First-principles data

rev-vdW-DF2 run on unfunctionalized GaN(10-10), ordered monolayer of the sulfonic acid C12H26O3S (R-SO3H → RSO3* + H*, R = dodecyl, H* on a surface anion), 3.04 × 10¹⁴ molecules/cm², 1 per cell (remark: this kind of calculation missed its lab check) finished: coating thickness t (highest atom of the surface before coating to highest atom of the monolayer, H ignored) = 11.7 Å
rev-vdW-DF2 run on fully OH-capped 4H-SiC(0001) surface, one OH per topmost Si, ordered monolayer of the aminosilane C15H36N2Si (O-H* + R-SiMe2(NMe2) → O-SiMe2R* + HNMe2, R = 11-aminoundecyl), 2.04 × 10¹⁴ molecules/cm², 1 per cell (remark: this kind of calculation missed its lab check; on the hexagonally stacked one of this polytype's two terraces) finished: coating thickness t (highest atom of the surface before coating to highest atom of the monolayer, H ignored) = 8.5 Å
rev-vdW-DF2 run on clean Pt(111), ordered monolayer of the carboxylic acid C7H5F9O2 (R-COOH → RCOO* + ½ H2, R = 1H,1H,2H,2H-perfluorohexyl), 3.75 × 10¹⁴ molecules/cm², 1 per cell (remark: this kind of calculation missed its lab check) finished: coating thickness t (highest atom of the surface before coating to highest atom of the monolayer, H ignored) = 10.3 Å
rev-vdW-DF2 run on bare tetragonal SrTiO3(001), SrO-ended, ordered monolayer of the phosphonic acid C8H19O3P (R-PO(OH)2 → RPO3H* + H*, R = octyl, H* on a surface anion), 3.3 × 10¹⁴ molecules/cm², 1 per cell (remark: this kind of calculation missed its lab check) finished: coating thickness t (highest atom of the surface before coating to highest atom of the monolayer, H ignored) = 9.1 Å